tetragonal niobium trialuminide [I4/mmm], H substituting for Al in an off-center position, Al sublattice 4d, Strukturbericht D0_22
functional: r²SCAN
relaxation volume (256-site supercell): -1.6 Å³
distance from the defect atom to the nearest Nb atom: 1.84 Å
displacement of the H defect atom from the center of its site: 1.25 Å
Bader charge of the H defect atom: -0.74 e

CaF2-type cobalt disilicide, Re(Co)
functional: RPBE
remark: not checked against measurements
relaxation volume: 9.8 Å³
slope of the formation energy with tensile biaxial strain in the (001) plane (minimum over orientations): -167 meV/%
slope of the formation energy with tensile biaxial strain in the (001) plane (maximum over orientations): -34 meV/%
slope of the formation energy with tensile strain under uniaxial stress along [100] (minimum over orientations): -52 meV/%
slope of the formation energy with tensile strain under uniaxial stress along [100] (maximum over orientations): 31 meV/%